DFT results

* gaseous CoCp(CO)(N2)⁻, doublet, in loosely held pieces, anion of: carbonyl(cyclopentadienyl)(dinitrogen)cobalt: ωB97X-D3(BJ) minimum internuclear distance r_min(Co–C) 1.687 Å, minimum internuclear distance r_min(Co–N) 3.946 Å